{"formula": "the gas-phase dissociative electron attachment e⁻ + La(NEtMe)2(OH) → La(NEtMe)(OH)⁻ + NEtMe", "xc": "ωB97M-V//ωB97X-D3(BJ)", "remark": "not checked against measurements", "thermochemical threshold at 0 K [eV]": 2.82}
{"formula": "bare tetragonal SrTiO3(001), TiO2-ended", "case": "ordered monolayer of the thiol C12H26S (R-SH → RS* + H*, R = dodecyl, H* on a surface anion)", "xc": "r2SCAN+rVV10 on rev-vdW-DF2 geometries", "remark": "not checked against measurements; a small difference, which magnifies errors; at one density or more, protons moved, so the layer isn't quite the equation's product", "reaction energy per additional molecule as coverage goes from 3.30 to 4.95 nm⁻² (negative if favourable) [eV]": -2.2}
{"formula": "orthorhombic Pca2_1 HfO₂ with Al and Si on 12.5% and 6.25% of the cation sites and compensating V_O on 3.12% of the O sites", "case": "stress-free, one quasi-random Hf26Al4Si2O62 cell, lowest unconstrained path found for polarization reversal in 32 formula units", "xc": "HSE06 on r2SCAN+rVV10 geometries", "remark": "not checked against measurements; the saddle is unconfirmed; may be too low", "transition-state energy for polarization switching, relative to the initial polar state [meV per formula unit]": 30.2}
{"formula": "reaction Rh(MeCp)(chd)* → Rh(cyclo[C(CH2)CHCHCHCH])(chd)* + H* on Rh(111) precovered with 10.2 H per nm²", "case": "1.57 nm² cell, chd: 1,3-cyclohexadiene", "xc": "harmonic transition-state theory on RPBE//rev-vdW-DF2", "remark": "any barrier to entering the layer is left out; may be too fast, as any rise to the separated fragments isn't counted", "log₁₀ of the reaction probability per gas-surface collision at 300 °C, without blocking by the layer": -15.0}
{"formula": "Ni2Al3", "sg": "P-3m1", "case": "dissolved Sn, rich limits set by the pure elements or spontaneous vacancies, ignoring other compounds", "xc": "DFT-r2SCAN", "remark": "this method missed its lab check; this route is in doubt", "equilibrium activation energy Q for diffusion via Ni vacancies in the Ni-rich limit, measured from its lowest-energy site [eV]": 7.04, "activation energy for Al-vacancy-mediated diffusion at equilibrium under Ni-rich conditions, referenced to the most stable site [eV]": 2.83, "activation energy for Ni-vacancy-mediated diffusion at equilibrium under Al-rich conditions, referenced to the most stable site [eV]": 2.78, "equilibrium activation energy Q for diffusion via Al vacancies in the Al-rich limit, measured from its lowest-energy site [eV]": 3.90}
{"formula": "amorphous HfO2 with 6.7 OH per nm²", "case": "reaction O-H* + InMe3 → O-InMe2* + CH4 (first ligand exchange), 1.19 nm² cell", "xc": "rev-vdW-DF2//r2SCAN+rVV10", "remark": "not checked against measurements; one patch of a glass that a learned potential made", "reactant E_ad (negative for exothermic adsorption) [eV]": -0.92, "reaction energy after byproduct desorption, relative to the separated reactants [eV]": -1.89, "ΔE_rxn (separated reactants → separated products, best site found) [eV]": -1.97, "reaction energy ΔE from non-interacting reactants to adsorbed products, desorption not included [eV]": -2.06, "gaseous product desorption energy [eV]": 0.17}
{"formula": "bare siloxane-reconstructed α-quartz SiO₂(0001)", "case": "etch step (*O)2SiF2 + HF(g) + HF(g) → (*O)SiF3 + *OH + HF(g) (HF breaking the Si-O back bond, with a second HF as the proton's relay; once the site has reacted with 2 HF), 1.44 nm² cell", "xc": "r2SCAN+rVV10", "remark": "this method missed its lab check on barriers", "reaction barrier measured from the adsorbed initial state [eV]": 0.79, "ΔE‡ measured from the separated reactants [eV]": -0.06, "reverse activation energy relative to the adsorbed products [eV]": 0.73}
{"formula": "H-covered diamond(001)-2×1", "case": "neutral Sn atom on C's site, 1.01 nm² cell", "xc": "r2SCAN+rVV10", "Bader charge of the Sn atom (in the ninth atomic layer) [e]": 1.77}